Simulation summary

Formula  Space group  Method  Electronic density of states at the Fermi level N(EF) [per eV per atom]
orthorhombic NbPd₅Pt₆  No. 71  r²SCAN  1.11
orthorhombic Ni₇Pt₅  No. 47  r²SCAN  1.07
tetragonal Cu₄Zn  No. 87  r²SCAN  0.27
Sc2Hf3Zr  C2/c  r²SCAN  1.21
trigonal AuBiAs  No. 156  r²SCAN  0.48
cubic FeBe₅  No. 216  r²SCAN  0.33
monoclinic VRh₈Ga₂  No. 12  r²SCAN  0.79
tetragonal Ti₂Pd₂Cu₂InGa  No. 115  r²SCAN  0.47
tetragonal Y₃ScZn₂  No. 123  r²SCAN  0.83
cubic Lu₃HgN  No. 221  r²SCAN  0.090
monoclinic Ca₂Rh₂In₃  No. 12  r²SCAN  0.42
hexagonal Y₇Ni₅In₆Ge₃  No. 174  r²SCAN  0.36